First-principles data

Crystal, Space group, System, Functional, Remark, Result
cleavage of the Ru(N2)–CO bond in gas-phase Ru(CO)(N2), -, -, PBE0-D3(BJ)//ωB97X-D3(BJ), not checked against measurements, bond dissociation energy at 0 K 2.39 eV
amorphous In-Ga-Zn oxide (In:Ga:Zn = 3:1:1), -, "O atom (neighbours Zn at 1.94 Å (which has 4 O), In at 2.01 Å (5 O), In at 2.10 Å (6 O), Zn at 2.19 Å (4 O); 2.2 Å from the defect) at an O vacancy (charge +2; the missing O was bonded to 2 In, 1 Ga and 1 Zn; nearest metals Zn at 2.1 Å, In at 2.4 Å, Ga at 2.5 Å, In at 2.7 Å and Zn at 3.3 Å), 1 eV broadening, energy scale calibrated to ZnO's measured peak", LAK with a full core hole on r2SCAN geometries, not checked against measurements; a learned potential made the glass; includes a lasting rearrangement of the glass, peak cross-section of the O K-edge absorption (1st of 4 peaks) 0.91 Mb; peak cross-section of the O K-edge absorption (2nd of 4 peaks) 0.75 Mb; peak cross-section of the O K-edge absorption (3rd of 4 peaks) 0.64 Mb; peak cross-section of the O K-edge absorption (4th of 4 peaks) 0.40 Mb
bare (110)-oriented molybdenum surface, -, "F atom (in F4Mo; bonded to Mo, and to Mo of the surface; one of 3 alike) of reacted MoF6 (split into F4Mo (on Mo) and 2 × F (on Mo)), 0.89 nm⁻² coverage", r2SCAN ΔSCF on r2SCAN+rVV10 geometries, not checked against measurements; other products may be lower, "core-level F 1s binding-energy shift (relative to F bonded to Mo in gaseous MoF6, after adding the adsorbate-free surface's work function) -4.06 eV; initial-state part of the F 1s shift (relative to F bonded to Mo in gaseous MoF6, after adding the adsorbate-free surface's work function) -1.35 eV; final-state (screening) part of the F 1s shift (relative to F bonded to Mo in gaseous MoF6, after adding the adsorbate-free surface's work function) -2.71 eV"
amorphous SiO2 with one OH group to six Si (modelled as Si36O75H6), -, "one CO2 molecule, at one cell's bottleneck, centred 2.14 Å from the nearest atom of the undisturbed glass, closest contact O to H 1.83 Å", r2SCAN+rVV10, the glass is a bond-switching model; a lower path may be missing, length of the hop over the barrier 3.4 Å; largest net move of an atom of the glass in the hop over the barrier 2.4 Å; barrier of that single hop from its shallower side (at coarser settings) 0.37 eV; barrier of that single hop from its deeper side (at coarser settings) 0.47 eV
the gas-phase dissociative ionization e⁻ + PbF4 → PbF3⁺ + F + 2 e⁻, -, -, CCSD(T)//ωB97X-D3(BJ), not checked against measurements, thermochemical threshold energy at 0 K 13.95 eV
otherwise clean (10-10)-oriented GaN surface, -, "reaction OH* → O* + H* (decomposition of an adsorbed fragment; the group's H moves to a surface N atom that is three or more bonds from its site, and its O atom bonds to a surface Ga atom that is two bonds from its site) at two bonded surface atoms (Ga-OH and N-H), periodic surface cell, 1.32 nm²", transition-state theory on HSE06-D3(BJ)//r2SCAN+rVV10, r2SCAN+rVV10 missed its lab check on barriers, log10 of the rate constant of crossing the barrier in s⁻¹ (700 °C) 4.2; log10 of the rate constant of crossing the barrier in s⁻¹ (900 °C) 5.5; log10 of the rate constant of crossing the barrier in s⁻¹ (1100 °C) 6.5
"amorphous mixed oxide of indium, gallium and zinc in the atomic proportions 1:2:1", -, "Ga atom (neighbours O at 1.87, 1.90, 1.92, 2.01 and 2.02 Å; nearest metal Ga at 2.88 Å; 5.08 Å from the defect) at an O vacancy (charge +1; the missing O was bonded to 1 In, 2 Ga and 1 Zn; nearest metals Ga at 1.8 Å, In at 2.4 Å, Ga at 2.4 Å, Zn at 2.4 Å and Ga at 3.5 Å)", r²SCAN, not checked against measurements; a learned potential made the glass; this method's Ga and In couplings were 30 to 70% too small in two measured radicals; the isotropic part lacks core polarization; this form is never the stable one in HSE06, isotropic ⁶⁹Ga hyperfine coupling 54.8 MHz; principal ⁶⁹Ga hyperfine value (smallest in size) 53.0 MHz; principal ⁶⁹Ga hyperfine value (middle in size) 53.2 MHz; principal ⁶⁹Ga hyperfine value (largest in size) 58.2 MHz
free-standing 2H-WTe2 monolayer with Ta at the W site, -, -, dielectric-dependent range-separated hybrid r2SCAN, depends on the cell's size; a charge is only barely stable; such values missed their lab check, transition level above valence band (+1/0) 0.08 eV; transition level below conduction band (+1/0) 1.83 eV; transition level relative to the vacuum level (+1/0) -5.13 eV
GaAs, "F-43m, No. 216", "Zn_i at the Ga-terminated core of the 90° Shockley partial, Burgers vector 1/6⟨112⟩, line along ⟨110⟩, glide plane (111), core structure: glide set, with the double-period reconstruction, one defect per 16.0 Å of line", r²SCAN, "this method missed its lab check in Si; includes the potential of a charged line, which depends on the cell", "binding energy to the dislocation (positive if they attract, Fermi level 0.21 eV above the valence band) 1.48 eV; binding energy to the dislocation (positive if they attract, Fermi level 0.82 eV above the valence band) 1.30 eV"
gaseous Al(NEt2)3, -, name: tris(diethylamido)aluminium, PBE0-D3(BJ)//ωB97X-D3(BJ), not checked against measurements; the ion is at best metastable, adiabatic electron affinity -0.07 eV; anion vertical detachment energy 0.86 eV
interstitial H at the θ-CuAl2 (101)[010] symmetric tilt grain boundary, -, 4.34 solute atoms/nm², PBEsol + Landauer transport, the same calculation in r2SCAN missed its lab check on pure metals' clean boundaries; a lower structure of the clean boundary exists, specific resistance added to the clean boundary's 0.257 fΩ m²; specific resistance 0.896 fΩ m²; mean electron reflection probability 47.5 %; Landauer conductance per area 0.5308 ×10¹⁵ S/m²
the aqueous equilibrium [GaCl2(H2O)4]⁺ ⇌ [GaCl2(OH)(H2O)2] + H2O + H⁺, -, -, DLPNO-CCSD(T)/CBS//B3LYP-D4 plus ωB97M-V/SMD solvation with no outer waters and a literature proton hydration energy, the same calculation in ωB97M-V/SMD missed its lab check; the method's mean absolute error on like measurements is 4.4 log units, pKa at 25 °C -2.5
SiH2I2 adsorbate on non-crystalline Al2O3 with an areal density of 7.2 OH groups per nm², -, 0.90 intact molecules per nm², r2SCAN+rVV10, "partly dissociated, with a bond stretched by over 18%; one small patch, and a learned potential made the glass; the surface is metastable, as it has a lower form; a bond of the surface opens", deformation energy of the surface 0.68 eV; deformation energy of the adsorbate 1.75 eV; interaction energy of the deformed adsorbate and surface -3.79 eV; nonlocal dispersion term of the adsorption energy -0.43 eV; zero-point energy change on adsorption 0.04 eV; highest harmonic wavenumber of the adsorbate 2301 cm-1
a-SiO2, -, "reaction Si-O + H2S → Si-SH + H-O of one molecule with one Si-O bond, scission of a representative 1.62 Å bond, with 4 O around the attacked silicon and 2 Si subtending 128° at the leaving oxygen", r2SCAN+rVV10, not checked against measurements; a learned potential made the glass, energy of the molecule beside the bond before it reacts (relative to the free gas and the empty glass) 0.47 eV
Mo_Si in free-standing monolayer MoSi2N4, -, -, rev-vdW-DF2, -, most stable charge with Fermi level in mid gap 0.00 e
O atom elimination from P(O)H2 upon gas-phase electron capture to leave the PH2⁻ anion, -, -, CCSD(T)//ωB97X-D3(BJ), not checked against measurements, thermochemical threshold energy at 0 K 3.35 eV
the aqueous cleavage of the Si-N bond of Si(NH2)3-NHCH3 (a cluster model of SiCN) by acid hydrolysis with H3O⁺, -, "3 further explicit waters, etchant at 1 mol/L, associative path", PBE0-D3(BJ)/SMD//B3LYP-D4, "this method missed its lab check; the change with temperature is unreliable; probably overstates the barrier, as another protonated group would leave first; ωB97M-V's Si-N barriers are far below those from measured etch rates", "log10 of the Eyring rate per bond in s⁻¹ (80 °C, 1 mol/L of etchant) 6.9; log10 of the Eyring rate per bond in s⁻¹ (160 °C, 1 mol/L of etchant) 8.2"
one added water molecule (whole or as two hydroxyls) in amorphous In-Ga oxide (In:Ga = 2:1), -, "at a site beside a void where it rests at charge 0 as two hydroxyls, with O bonded to Ga at 2.00 Å, In at 2.18 Å, In at 2.24 Å, and O bonded to In at 2.27 Å, In at 2.27 Å, In at 2.39 Å, Fermi level at the conduction band minimum, against water vapour", HSE06, "a learned potential made the glass; not checked against measurements, and a related check on crystals missed; without dispersion; one site in one model", formation energy (charge 0) -0.81 eV
"amorphous mixed oxide of indium, gallium and zinc in the atomic proportions 1:3:2", -, "O atom (bonded to 1 In and 2 Ga; 3.97 Å from the defect) at an O vacancy (charge +2; the missing O was bonded to 2 In, 1 Ga and 1 Zn; nearest metals In at 2.1 Å, Ga at 2.2 Å, Zn at 2.5 Å, Zn at 3.6 Å and In at 3.6 Å)", r²SCAN, such values missed their lab check; a learned potential made the glass, quadrupole coupling C_Q of ¹⁷O 5.90 MHz; field-gradient asymmetry η 0.42
monoclinic ZrO2, -, As at the Zr position, r²SCAN, -, "distance from the As atom to its nearest neighbour, O (charge +1) 1.82 Å; displacement of the As atom from the lattice site (charge +1) 0.27 Å; distance from the As atom to its nearest neighbour, O (charge -1) 1.84 Å; displacement of the As atom from the lattice site (charge -1) 0.37 Å"
amorphous indium-zinc oxide (1:5 In:Zn), -, "Zn atom (bonded to 4 O; 3.13 Å from the defect) at an O vacancy (charge +2; the missing O was bonded to 4 Zn; nearest metals Zn at 1.7 Å, Zn at 2.1 Å, Zn at 2.9 Å, Zn at 2.9 Å and Zn at 3.0 Å)", HSE06 on r2SCAN geometries, such values missed their lab check; a learned potential made the glass, quadrupole coupling C_Q of ⁶⁷Zn 20.4 MHz
reaction Sc(cyclo[CCHCHCHCH])* → Sc* + cyclo[CCHCHCHCH]* on Al/Sc-terminated Al3Sc(111) precovered with 10.3 N per nm², -, cell cross-section 1.16 nm^2, rev-vdW-DF2, "this method missed its lab check on clean surfaces' barriers; the barrier may be far too high, as the path may not begin at the reactant's lowest pose; the saddle has no imaginary mode on a rigid slab; the surface itself rearranges; the layer rearranges into a higher form than its reference, and a lower one may exist; may include a further rebuilding of the surface", "energy of the transition state less that on the clean surface, both relative to the gas -2.32 eV"
gaseous SiF3(Me-amd), -, "name: (N,N'-dimethylacetamidinato)trifluorosilane", B2GP-PLYP-D3(BJ)//ωB97X-D3(BJ), not checked against measurements; the ion is at best metastable; a dipole-bound anion wouldn't show in this basis, adiabatic electron affinity -0.12 eV
gaseous PH2(SiH3), -, name: (silyl)phosphine, B2GP-PLYP-D3(BJ)//ωB97X-D3(BJ), not checked against measurements, vertical ionization energy 9.80 eV; adiabatic ionization energy 8.87 eV
alpha-CaF2, -, "vacancy–F defect pair (V_Ca–F_i), q = -1", r²SCAN, -, Bader charge of F (one atom 0.0 Å from the defect's centre) 0.07 e; Bader charge of F (one atom 1.4 Å from the defect's centre) -0.13 e; Bader charge of F (mean over 3 atoms 2.6 Å from the defect's centre) -0.82 e; Bader charge of F (mean over 3 atoms 2.7 Å from the defect's centre) -0.82 e; Bader charge of F (one atom 2.9 Å from the defect's centre) -0.82 e; Bader charge of Ca (one atom 3.6 Å from the defect's centre) 1.68 e
gaseous AlMe(NH2)2, -, name: diamido(methyl)aluminium, ωB97M-V without VV10//ωB97X-D3(BJ), not checked against measurements, mean static electronic polarizability 8.50 Å³
reaction Rh(CH2CHCHCH2)(Cp)* → Rh(CH2CHCHCH)(Cp)* + H* on Rh(111), -, -, harmonic transition-state theory on r2SCAN+rVV10//rev-vdW-DF2, the same calculation in rev-vdW-DF2 missed its lab check on barriers; DFT didn't follow the whole path; the slab's lower magnetic state isn't used, "log10 of the forward rate constant in s⁻¹ (200 °C) 8.3; log10 of the forward rate constant in s⁻¹ (300 °C) 9.0; log10 of the forward rate constant in s⁻¹ (400 °C) 9.6; log10 of the backward rate constant in s⁻¹ (300 °C, per site at unit coverages) 2.2; log10 of the reaction probability per collision from the gas (300 °C) 0.0"
w-Al0.75Sc0.25N:Y with Y at 16.7% of cation sites, -, "(0001) film, equibiaxial strain -1%, one SQS realization, cell contents Al28Sc12Y8N48", PBEsol, not checked against measurements, static permittivity perpendicular to c (at fixed strain) 10.78; static permittivity along c (at fixed strain) 14.64
clean (110)-oriented GaSb surface, -, "reaction Sn (adatom) + Ga (top layer) → Sn (top layer) + Ga (adatom) (an adatom's exchange into the top layer), periodic surface cell, 1.58 nm²", RPBE//r2SCAN+rVV10, not checked against measurements, reaction energy -0.16 eV
wurtzite BeO, "P63mc, No. 186", "P at the Be position, charge state +3, free-carrier scattering neglected, defect concentration 1 × 10²⁰ cm⁻³, directionally averaged", HSE06 (partly with r2SCAN force constants) + T-matrix and Boltzmann transport, "the same calculation in r2SCAN missed its lab check on dopants that give free carriers; the defect's scattering is probably a little low; from a small supercell, whose images affect the defect strongly; the force constants are rough", lattice thermal conductivity at 300 K (with only the defect's force-constant change) 167 W/(m K)
an isolated pair of neutral Rb and Zr atoms, -, "lowest electronic state found, the interaction energy over the bare nuclei's repulsion", scalar-relativistic r2SCAN, not checked against measurements; r2SCAN's free Zr atom has a configuration that isn't the lowest in CCSD(T), screening function (1.1 Å apart) 0.00705; screening function (1.2 Å apart) 0.00523; screening function (1.3 Å apart) 0.00387; screening function (1.4 Å apart) 0.00287; screening function (1.5 Å apart) 0.00213; screening function (1.6 Å apart) 0.00156
"WSSe/WSe2 van der Waals bilayer (AbA BcB, upper layer ordered S-W-Se from the interface)", -, "atomic planes listed from the bottom, A/B/C for anions, layers strained to share one in-plane unit cell", rev-vdW-DF2, not checked against measurements, valence band maximum relative to the vacuum above -4.702 eV; conduction band minimum relative to the vacuum above -3.690 eV